Computed values

| Crystal | Space group | System | Method | Lowest zone-center optical phonon frequency (negative if imaginary) [cm⁻¹] |
|---|---|---|---|---|
| Ge3Si3C2 | Pmm2 | at 6 GPa | HSE12s | 88.02 |